{"compound": "xieite (ferrous chromite)", "system": "neutral chromium on the iron site, 42-atom simulation cell", "method": "DFT (PBEsol)", "density of states within about 0.4 eV of the Fermi level [states/eV per atom]": 0.406, "spin polarisation near the Fermi level [%]": -25.34, "net spin moment of the cell [μB]": 0.156, "largest spin moment on one atom [μB]": 3.355}
{"compound": "monoclinic La4PtS2Se", "space_group": "P2/m, #10", "system": "phosphorus replacing selenium, 1 out of 4", "method": "r2SCAN+SOC", "density of states within about 0.4 eV of the Fermi level [states/eV per atom]": 0.650}
{"compound": "orthorhombic Si6TaV2", "space_group": "C222, #21", "system": "niobium replacing tantalum, 1 out of 4", "method": "DFT (PBEsol)", "density of states within about 0.4 eV of the Fermi level [states/eV per atom]": 0.413}
{"compound": "monoclinic Ag2Mg2PdPt", "space_group": "Pm, #6", "method": "DFT (r2SCAN)", "density of states within about 0.4 eV of the Fermi level [states/eV per atom]": 0.290, "energy of mixing from Mg2PtPd3 and Mg2PtAg3 in the Cmmm structure [meV/atom]": -18.98}